Simulation summary

OH-terminated amorphous HfO2 (6.7 OH nm⁻²), reaction [C2H5O]* + MoO2Cl2 → Cl* + [C2H5O]MoO2Cl at a full inhibitor layer of ethanol (bound by EtOH + OH* → C2H5O* + H2O; 5.9 per nm²), 1.19 nm² cell by optB88-vdW//r2SCAN+rVV10 (remark: not checked against measurements; in the adsorbed product the ligand only bridges to the surface; one patch of a glass that a learned potential made) → ΔE_r for forming the adsorbed products from the non-interacting reactants -0.31 eV
AlN(10-10), with one NH2 on each top Al and one H on each top N, after adsorbing 2.2 HF per nm², 0.93 nm² cell by rev-vdW-DF2//r2SCAN+rVV10 → shift of the vacuum level from the unmodified surface, relative to the potential deep in the slab 0.23 eV